K3Pb5ThF17 (No. 6), element: F
functional: r2SCAN, harmonic
one-dimensional root-mean-square displacement of fluorine at 298 K from r2SCAN: 0.138 Å